First-principles data

r2SCAN+rVV10 predicts that a NaF (100) [Fm-3m]/MoS2 (0001) [R3m] stack has a work of separation of 0.253 J/m², a shortest distance across of 3.09 Å and an interface dipole of -0.107 eV. r2SCAN+rVV10 with HSE06 band edges predicts that MoTe2 (0001) [P63/mmc] with a K2SnCl6 (111) [Fm-3m] overlayer has a valence offset (film less substrate) of -2.82 eV and a conduction offset (film less substrate) of -0.337 eV. r2SCAN+rVV10 predicts that a BaCu2S2 (001) [Pnma]/BaCu2Se2 (001) [Pnma] stack has a work of separation of 1.85 J/m², a shortest distance across of 2.28 Å and an interface dipole of -0.0517 eV. r2SCAN+rVV10 with HSE06 band edges predicts that P63/mmc Ti(0001) on R3m InSe(0001) (remark: this method failed a lab check: a barrier's change between two metals on one substrate) has an electron barrier of 0.823 eV and a hole barrier of 0.301 eV. r2SCAN with HSE06 band edges predicts that a Ru/Si (001) Schottky contact has an electron barrier of 0.577 eV and a hole barrier of 0.542 eV. Experiment gives Ru on Si a Schottky barrier for electrons of 0.76 eV (300 K, n-type; average where reported values spread). r2SCAN gives PdCoO2 on InAs(001) an interface energy of -1.66 J/m². r2SCAN+rVV10 predicts that a bilayer with ZrS2 on top of PdSe2 has a binding energy of 14.1 meV/Å², a spacing of 3.21 Å and an interface dipole of 0.142 eV. HSE06+SOC predicts that the Ga0.5In0.5As/In0.1875Al0.75Ga0.0625As0.8125Sb0.1875 interface on a (001) InP substrate has an electron barrier from the first layer into the second of 0.841 eV, a hole barrier from the first layer into the second of 0.173 eV, a calculated first layer's gap of 0.652 eV and a calculated second layer's gap of 1.67 eV.